Crystal & Space group & Case & Functional & Remark & Result \\
\hline
amorphous SiO$_2$ surface bearing 4.1 OH groups per nm² & - & reaction [C6H4N3]* + RuO4 → [C6H4N3]O2RuO2* at a full inhibitor layer of benzotriazole (bound by benzotriazole + OH* → C6H4N3* + H2O; 2.1 per nm²), less one molecule per cell,, in-plane cell area 1.45 nm², pressure of the gas 10 Pa & transition-state theory on r2SCAN+rVV10 & not checked against measurements; a higher saddle may lie on the way; an unconfirmed saddle; one patch of a glass that a learned potential made; the reference layer relaxed to a lower form; the slab has a lower form; with estimated vibrations & Arrhenius activation energy for reaction from the adsorbed state (250 °C) 0.77 eV; lg(A/s⁻¹) for the forward reaction of the adsorbed reactant, T = 250 °C 12.0; log10 k$_{fwd}$ (k$_{fwd}$ in s⁻¹, adsorbed reactant) at 250 °C 4.6; base-10 logarithm of the reverse rate coefficient in s⁻¹ at 250 °C 1.7; log10 of the site-normalised forward rate (s⁻¹) at 250 °C, reverse step neglected -2.9 \\
aqueous-phase Si–O bond scission by H$_3$PO$_4$ + H$_3$O⁺ in the SiO$_2$ model cluster Si(OSiH$_3$)$_2$F-OSiH$_3$ & - & 3 additional explicit water molecules, 1 M preassociated etchant, associative pathway & PBE0-D3(BJ)/SMD//B3LYP-D4 & this method missed its lab check; the change with temperature is unreliable & base-10 logarithm of the per-bond Eyring rate in s⁻¹ at 80 °C and a pre-associated etchant concentration of 1 mol L⁻¹ 2.0; base-10 logarithm of the per-bond Eyring rate in s⁻¹ at 160 °C and a pre-associated etchant concentration of 1 mol L⁻¹ 2.0 \\
(CH3)2AlCl adsorbed on unterminated GaAs(110) & - & intact molecule, surface coverage 0.74 nm^-2 & RPA+rSE@PBEsol//r2SCAN+rVV10 & not checked against measurements; counts from the monomer, though the vapour can be largely dimers & adsorption energy, defined as E(adsorbate/surface) − E(surface) − E(free adsorbate) -1.56 eV \\
CF adsorbed on bare NiAl(110) & - & coverage 1.08 per nm², intact & vdW-DF2 & at best metastable, as a reacted form is lower in r2SCAN+rVV10 & closest bonding distance of adsorbate C to surface Ni 1.97 Å \\
OH/monoclinic HfO$_2$($\bar{1}$11) adsorption system, bare surface & - & intact molecule, surface coverage 0.76 nm^-2 & HSE06-D3//r2SCAN+rVV10 & not checked against measurements & adsorption energy, defined as E(adsorbate/surface) − E(surface) − E(free adsorbate) -1.78 eV \\
amorphous Si2N2O with 1.7 NH2, 3.4 OH and 3.4 NH per nm² & - & etch step (*NH)2(*O)Si(OH) + HF(g) + HF(g) → (*NH)2(*O)SiF + HF(g) + H2O(g) (HF replacing OH, with a second HF as the proton's relay), at the Si that starts bonded to O at 1.62, O at 1.66, N at 1.70 and N at 1.73 Å, whose 1.62 Å bond breaks, 1.18 nm² cell & r2SCAN+rVV10 & one patch of a glass that a learned potential made; one site of one small amorphous model; the saddle covers only a later part of the step; the surface is metastable, as it has a lower form; so low a frequency is only rough & lower limit of the transition-state imaginary vibrational frequency 136 cm⁻¹ \\
amorphous In-Zn oxide (In:Zn = 1:1) & - & Zn atom (bonded to 5 O; to 4 O without the defect; 3.45 Å from the defect) at an O vacancy holding one H (charge -1; as H on metal; the missing O was bonded to 3 In and 1 Zn; nearest metals In at 1.7 Å, In at 2.3 Å, In at 2.5 Å, In at 2.5 Å and Zn at 3.5 Å) & r²SCAN & such values missed their lab check; a learned potential made the glass; it may ionize in a larger cell; metals trap two of the electrons, and in HSE06 such forms are almost never as stable as charge +1 & ⁶⁷Zn quadrupole coupling C_Q (eQV_zz/h) -8.5 MHz; η (EFG) 0.68 \\
Zr$_5$CuSn$_3$ & P6$_3$/mcm & r2SCAN-relaxed structure & LAK + Boltzmann transport with a constant mean free path & the same calculation in r2SCAN missed its lab check; may not be converged; so anisotropic that a polycrystal's value can lie far from the mean & n$_H$(295 K) from the magnitude of the mean Hall coefficient 4.01 ×10²² cm⁻³; Hall mobility at 295 K divided by the mean free path in nm 0.763 cm² V⁻¹ s⁻¹ \\